First-principles data

[r2SCAN] Al3Sc (L12, Cu3Au structure type), Σ5 (310)[001] symmetric tilt GB, Cl on Al site, on an Al site at a distance of 1.8 Å from the grain boundary plane, 1 solute atom per 1.06 nm² of boundary (remark: not checked against measurements): bulk-to-segregation-site energy difference for the solute, substitutional in bulk Al3Sc as reference (negative = exothermic segregation) = -1.68 eV